DFT results

- monoclinic Cs2Au3Sn2 (P21/c): r²SCAN bulk elastic modulus 28 GPa
- BiZr2O2 (I4/mmm): r²SCAN bulk elastic modulus 142 GPa